| Compound | Space group | System | Method | Remark | Surface energy [J/m²] |
|---|---|---|---|---|---|
| CaRh₂GaGe(100) surface | I4mm | t_film = 6.2 Å | SG4 | doubtful: it includes the strain energy of another functional's geometry | 1.67 |
| Mg₂Sn₂GeO₈(100) surface | C2/m | t_film = 15.0 Å | r²SCAN+rVV10 | - | 1.03 |
| EuCdPb(11-20) surface | P6₃mc | t_film = 5.0 Å | DFT (PBEsol) | - | 0.81 |
| V5Cr4 | I4/mmm | (110) surface, 12.3 Å film | MACE-MPA-0 (machine-learned potential) | - | 2.58 |
| cotunnite HfO₂(010) surface | Pnma | t_film = 9.9 Å | r2SCAN meta-GGA | - | 1.47 |
| NbRh₂Al₃(110) surface | P4/mmm | t_film = 4.2 Å | rev-vdW-DF2 | doubtful: it includes the strain energy of another functional's geometry | 2.02 |
| Ni2Zn2Ge | P-3m1 | (10-10) surface, 3.4 Å film | DFT-LDA | doubtful: it includes the strain energy of another functional's geometry | 2.02 |
| Ni₅Al(10-10) surface | P-62m | t_film = 7.4 Å | MACE-MPA-0 (machine-learned potential) | - | 2.88 |
| Lu₂Te₃(11-20) surface | R-3 | t_film = 11.0 Å | HSE06 hybrid DFT | - | 0.54 |
| SrIrGe₃(100) surface | I4mm | t_film = 13.3 Å | DFT (PBEsol) | - | 1.02 |
| Hf₅Rh₄Cu(110) surface | P4/mmm | t_film = 9.2 Å | HISS | doubtful: it includes the strain energy of another functional's geometry | 1.55 |
| Sc₂Ga₃AlN₆(010) surface | Cmmm | t_film = 12.8 Å | DFT (PBEsol) | - | 0.90 |
| SrCa₂Au(110) surface | P4mm | t_film = 10.6 Å | HSE12s+SOC | doubtful: it includes the strain energy of another functional's geometry | 0.47 |
| BeZnTe₂(010) surface | Pna2₁ | t_film = 16.5 Å | HSE12 | doubtful: it includes the strain energy of another functional's geometry | 0.31 |
| Ca₂GaGeAs(010) surface | P2₁/m | t_film = 8.3 Å | HSE06 hybrid DFT | doubtful: it includes the strain energy of another functional's geometry | 0.80 |
| CaYPt2 | Amm2 | (110) surface, 10.0 Å film | DFT (PBEsol) | - | 1.00 |
| La2Pt6Zn | P-3m1 | (0001) surface, 18.2 Å film | PET-MAD-S 1.6 (machine-learned potential) | - | 1.03 |
| Cu₂InSn(100) surface | Pmmn | t_film = 8.1 Å | DFT (PBEsol) | - | 1.04 |
| PbBiO2Cl | Cmcm | (110) surface, 20.4 Å film | DFT (PBEsol) | - | 0.43 |
| LaCoPO(100) surface | P4/nmm | t_film = 3.9 Å | DFT-LDA | doubtful: it includes the strain energy of another functional's geometry | 1.20 |
| Pd₈SbP₂(100) surface | C2/m | t_film = 3.5 Å | DFT (PBEsol) | - | 1.51 |
| TaMoN₂(10-10) surface | P-3m1 | t_film = 12.4 Å | mBEEF | doubtful: it includes the strain energy of another functional's geometry | 1.97 |
| Cu₂CdSiSe₃Te(010) surface | Cm | t_film = 8.2 Å | rev-vdW-DF2 | doubtful: it includes the strain energy of another functional's geometry | 0.53 |
| HfCu₂(10-11) surface | P6/mmm | t_film = 20.1 Å | r2SCAN meta-GGA | - | 1.79 |
| MnRhNiGa | F-43m | (110) surface, 4.2 Å film | HSE06 hybrid DFT | doubtful: it includes the strain energy of another functional's geometry | 1.65 |
| ScPtGe(001) surface | Pnma | t_film = 3.7 Å | r²SCAN+SOC | doubtful: it includes the strain energy of another functional's geometry | 1.62 |
| V₃Mo(110) surface | Fm-3m | t_film = 4.2 Å | HISS | doubtful: it includes the strain energy of another functional's geometry | 2.98 |
| BaYAgSe₃(110) surface | Cmcm | t_film = 12.1 Å | HSE06 hybrid DFT | - | 0.55 |
| D023 ZrAl3 | I4/mmm | (100) surface, 10.0 Å film | DFT-LDA | doubtful: it includes the strain energy of another functional's geometry | 1.95 |
| Sc₂HfRu₃(101) surface | P4/mmm | t_film = 12.1 Å | r2SCAN meta-GGA | - | 2.46 |
| Nb₃Al₂(100) surface | P4/mbm | t_film = 13.9 Å | r²SCAN+SOC | doubtful: it includes the strain energy of another functional's geometry | 2.64 |
| LaZrNi₂Ge₂(11-20) surface | P-3m1 | t_film = 8.3 Å | r2SCAN meta-GGA | - | 1.64 |